First-principles data

Compound	Symmetry	System	Method	Result	experiment
PtO2	Pnma	no spin	DFT-r2SCAN	theoretical density 11.13 g/cm3; E_coh 4.39 eV atom⁻¹	PtO2 (P-3m1): density 10.2 g/cm³
AlMn3As3	P21/m	-	r2SCAN+rVV10	theoretical density 5.91 g/cm3; signed distance to the hull of all other phases (positive above) 83 meV/atom; E_coh 3.71 eV atom⁻¹; total density of states (TDOS) at EF 0.42 per eV per atom	-
BeNa2O2	Ibam	-	DFT-r2SCAN	theoretical density 2.85 g/cm3; signed distance to the hull of all other phases (positive above) -12 meV/atom; E_coh 4.40 eV atom⁻¹	-
Bi15Mn7Ca38N15	C2/m	-	r2SCAN+rVV10	theoretical density 5.35 g/cm3; signed distance to the hull of all other phases (positive above) 28 meV/atom; E_coh 4.02 eV atom⁻¹	-
Fe11Mo2Ti6	P-6m2	-	DFT-r2SCAN	theoretical density 7.08 g/cm3; E_coh 4.93 eV atom⁻¹; total density of states (TDOS) at EF 0.687 per eV per atom	-
MoBiO4	C2/c	-	DFT-r2SCAN	theoretical density 7.56 g/cm3; signed distance to the hull of all other phases (positive above) 52 meV/atom; E_coh 5.00 eV atom⁻¹; total density of states (TDOS) at EF 0.24 per eV per atom	-
SmAgUO5	P21/c	-	DFT-r2SCAN	theoretical density 7.97 g/cm3; signed distance to the hull of all other phases (positive above) 15 meV/atom	-
MnTi4C5	I4/m	-	DFT-r2SCAN	theoretical density 5.15 g/cm3; signed distance to the hull of all other phases (positive above) 76 meV/atom; E_coh 6.72 eV atom⁻¹; total density of states (TDOS) at EF 0.11 per eV per atom	-